Q: What does rVV10 give for an isolated sheet of Bi3Sb3S4Te5 (P1) (2 monolayers) (remark: doubtful)?
A: The CBM depth below vacuum is 4.61 eV.

Q: What does r²SCAN+D3(BJ) give for the (100) surface of Zn4CdSeTe4 (Imm2) (slab thickness = 8.6 Å)?
A: The CBM depth below vacuum is 3.36 eV.

Q: What does optPBE-vdW give for the (11-20) surface of GaAuS2 (R-3m) (slab thickness = 5.4 Å) (remark: doubtful: the cell's symmetry or starting geometry may have kept it from a lower structure)?
A: The CBM depth below vacuum is 4.88 eV.

Q: What does HSE12s give for the (11-20) surface of PdCs2TeO6 (P-3m1) (slab thickness = 6.4 Å)?
A: The CBM depth below vacuum is 2.98 eV.

Q: What does r2SCAN meta-GGA give for an isolated sheet of Pd2MnO6 (P-31m) (1-layer-thick film)?
A: The CBM depth below vacuum is 6.42 eV.

Q: What does PBEsol+D3(BJ) give for the (010) surface of Zn4HgSeTe4 (Cm) (slab thickness = 8.6 Å)?
A: The CBM depth below vacuum is 3.77 eV.

Q: What does HISS give for the (101) surface of scheelite-type calcium molybdate (slab thickness = 9.5 Å)?
A: The CBM depth below vacuum is 1.81 eV.

Q: What does HSE06+D3 give for an isolated sheet of WSSe (Pnnm) (2 monolayers)?
A: The CBM depth below vacuum is 3.51 eV.

Q: What does rev-vdW-DF2 give for a sheet of As2Se3 (C2/m) (2 layers)?
A: The CBM depth below vacuum is 4.68 eV.

Task: estimate the DFT-LDA result for the (110) surface of ScYN2 (I4_1/amd) (slab thickness = 6.6 Å).
Answer: CBM depth below vacuum 2.45 eV

Q: What does HISS give for the (10-11) surface of BiCaBaBr (R-3m) (slab thickness = 13.5 Å)?
A: The CBM depth below vacuum is 1.78 eV.

Q: What does DFT (PBEsol) give for the (001) surface of BiAuCaSe3 (P2_1/m) (slab thickness = 9.5 Å)?
A: The CBM depth below vacuum is 4.72 eV.

Task: estimate the DFT (PBEsol) result for a (11-20) film of K2CuCoH6 (about 11 Å thick (on the ordered crystal's own axes), with Br for the outermost H).
Answer: CBM depth below vacuum 4.97 eV

Q: What does HSE06 hybrid DFT give for the (11-20) surface of CdPb3Te4 (R-3m) (slab thickness = 6.7 Å)?
A: The CBM depth below vacuum is 4.14 eV.

Q: What does DFT-LDA give for an isolated sheet of Sb2SSeTe (C2/m) (2 monolayers)?
A: The CBM depth below vacuum is 4.88 eV.

Task: estimate the SG4 result for the (10-10) surface of AuCaSb (P6_3mc) (slab thickness = 16.1 Å).
Answer: CBM depth below vacuum 3.77 eV

Q: What does HSE06 hybrid DFT give for a (100) slab of CaRbSb (thickness of about 11 Å, with substitution of the outermost Ca by Mg)?
A: The CBM depth below vacuum is 2.54 eV.

Q: What does DFT-LDA give for the (11-20) surface of VCrRbCl6 (P312) (slab thickness = 9.3 Å)?
A: The CBM depth below vacuum is 4.87 eV.

Task: estimate the AM05 result for the (100) surface of BiYSe (P4/nmm) (slab thickness = 8.4 Å).
Answer: CBM depth below vacuum 3.88 eV

Task: estimate the HSE06 hybrid DFT result for the (110) surface of IrKCs2F6 (Fm-3m) (slab thickness = 6.4 Å).
Answer: CBM depth below vacuum 1.42 eV

Q: What does HISS give for the (010) surface of ZrInAgTe3 (P2_1/m) (slab thickness = 4.1 Å)?
A: The CBM depth below vacuum is 4.11 eV.

Q: What does r²SCAN+D3(BJ) give for the (001) surface of NbRhO4 (P2/c) (slab thickness = 5.1 Å)?
A: The CBM depth below vacuum is 5.24 eV.

Task: estimate the DFT-LDA result for a sheet of SiS.
Answer: CBM depth below vacuum 4.75 eV

Q: What does sX-LDA give for the (010) surface of AgZnInSe3 (Cm) (8.3 Å film)?
A: The CBM depth below vacuum is 4.40 eV.